Calculated properties

| Crystal | Space group | Method | Volume [Å³ per atom] |
|---|---|---|---|
| Ni2Pt8Ge | C2/m, #12 | r²SCAN | 14.6 |
| CsPuCl5 | Immm, #71 | r2SCAN+U | 34.6 |